Simulation summary

1. TaF<sub>5</sub> + CH<sub>3</sub>CH<sub>2</sub>OH → Ta(CH<sub>3</sub>CH<sub>2</sub>O)F<sub>4</sub> + HF (gas-phase protonolysis): ωB97X-D3(BJ) entropy change from separated reactants to the transition state on the singlet potential energy surface at 298 K and 1 bar -167.1 J/(mol K), ZPE(TS) − ΣZPE(isolated reactants) for the singlet path -1.2 kJ/mol
2. GeHF<sub>3</sub> + HF → GeF<sub>4</sub> + H<sub>2</sub> (gas-phase protonolysis): ωB97X-D3(BJ) entropy change from separated reactants to the transition state on the singlet potential energy surface at 298 K and 1 bar -131.2 J/(mol K), ZPE(TS) − ΣZPE(isolated reactants) for the singlet path -2.4 kJ/mol
3. vapor-phase ligand metathesis of BCl(CH<sub>2</sub>CH<sub>3</sub>)<sub>2</sub> with Zn(C<sub>2</sub>H<sub>5</sub>)<sub>2</sub> giving B(CH<sub>2</sub>CH<sub>3</sub>)<sub>3</sub> and Zn(C<sub>2</sub>H<sub>5</sub>)Cl: ωB97X-D3(BJ) entropy change from separated reactants to the transition state on the singlet potential energy surface at 298 K and 1 bar -200.8 J/(mol K), ZPE(TS) − ΣZPE(isolated reactants) for the singlet path 5.4 kJ/mol
4. the gas-phase oxidative addition Ir(Me-amd)(CO)2 + CH3OH → IrH(Me-amd)(CH3O)(CO)2, Me-amd: N,N'-dimethylacetamidinate: ωB97X-D3(BJ) entropy change from separated reactants to the transition state on the singlet potential energy surface at 298 K and 1 bar -174.0 J/(mol K), ZPE(TS) − ΣZPE(isolated reactants) for the singlet path -6.4 kJ/mol
5. gas-phase protolysis Pt(MeCp)(CH3)3 + CH3CH2OH → Pt(CH3CH2O)(MeCp)(CH3)2 + CH4: ωB97X-D3(BJ) entropy change from separated reactants to the transition state on the singlet potential energy surface at 298 K and 1 bar -176.2 J/(mol K), ZPE(TS) − ΣZPE(isolated reactants) for the singlet path -9.5 kJ/mol
6. gas-phase oxidative addition of CH<sub>3</sub>OH at Ir(hfac)(CO)<sub>2</sub> to form IrH(CH<sub>3</sub>O)(hfac)(CO)<sub>2</sub>, hfac: hexafluoroacetylacetonate: ωB97X-D3(BJ) entropy change from separated reactants to the transition state on the singlet potential energy surface at 298 K and 1 bar -158.0 J/(mol K), ZPE(TS) − ΣZPE(isolated reactants) for the singlet path -8.0 kJ/mol
7. gas-phase protolysis WH2Cp2 + CH3CH2OH → WH(CH3CH2O)Cp2 + H2: ωB97X-D3(BJ) entropy change from separated reactants to the transition state on the singlet potential energy surface at 298 K and 1 bar -161.6 J/(mol K), ZPE(TS) − ΣZPE(isolated reactants) for the singlet path -13.0 kJ/mol
8. vapor-phase ligand metathesis of Ti(C<sub>2</sub>H<sub>5</sub>)Cl<sub>3</sub> with Zn(C<sub>2</sub>H<sub>5</sub>)<sub>2</sub> giving Ti(C<sub>2</sub>H<sub>5</sub>)<sub>2</sub>Cl<sub>2</sub> and Zn(C<sub>2</sub>H<sub>5</sub>)Cl: ωB97X-D3(BJ) entropy change from separated reactants to the transition state on the singlet potential energy surface at 298 K and 1 bar -210.8 J/(mol K), ZPE(TS) − ΣZPE(isolated reactants) for the singlet path 6.4 kJ/mol
9. gas-phase protolysis Ru(dmpd)2 + CH3OH → Ru(CH3O)(dmpd) + Hdmpd, Hdmpd: 2,4-dimethyl-1,3-pentadiene, dmpd: 2,4-dimethylpentadienyl: ωB97X-D3(BJ) entropy change from separated reactants to the transition state on the singlet potential energy surface at 298 K and 1 bar -171.7 J/(mol K), ZPE(TS) − ΣZPE(isolated reactants) for the singlet path -7.9 kJ/mol
10. vapor-phase ligand metathesis of Sn(CH<sub>3</sub>)<sub>4</sub> with SiCl(CH<sub>3</sub>)<sub>3</sub> giving Sn(CH<sub>3</sub>)<sub>3</sub>Cl and Si(CH<sub>3</sub>)<sub>4</sub>: ωB97X-D3(BJ) entropy change from separated reactants to the transition state on the singlet potential energy surface at 298 K and 1 bar -166.8 J/(mol K), ZPE(TS) − ΣZPE(isolated reactants) for the singlet path 4.3 kJ/mol
11. W(CH<sub>3</sub>O)<sub>2</sub>F<sub>4</sub> + CH<sub>3</sub>OH → W(CH<sub>3</sub>O)<sub>3</sub>F<sub>3</sub> + HF (gas-phase protonolysis): ωB97X-D3(BJ) entropy change from separated reactants to the transition state on the singlet potential energy surface at 298 K and 1 bar -177.8 J/(mol K), ZPE(TS) − ΣZPE(isolated reactants) for the singlet path 0.6 kJ/mol